When N on O's site in α-Al2O3 (space group R-3c) (charge -1) is calculated with DFT (r2SCAN) (remark: such values missed their lab check, which had only other elements), the initial-state Al 2p BE shift vs. the perfect crystal (avg. of 2 atoms, 1.8 Å from defect center) is -1.08 eV and the initial-state Al 2p BE shift vs. the perfect crystal (avg. of 2 atoms, 1.9 Å from defect center) is -1.02 eV.

When a substitutional Sr impurity at the Al site in w-AlN (in the q = -1 charge state) is calculated with DFT (r2SCAN) (remark: such values missed their lab check, which had only other elements), the initial-state shift in Al 2p core-electron binding energy (ΔCEBE) from its perfect-crystal value, for a single atom 3.1 Å from the defect center is -0.50 eV, the aluminum 2p initial-state chemical shift in binding energy, referenced to the perfect lattice and averaged over the 9 atoms in the lower-valued of 2 distinct sets lying 3.2 Å from the centre of the defect is -0.65 eV and the aluminum 2p initial-state chemical shift in binding energy, referenced to the perfect lattice and averaged over the 2 atoms in the higher-valued of 2 distinct sets lying 3.2 Å from the centre of the defect is -0.52 eV.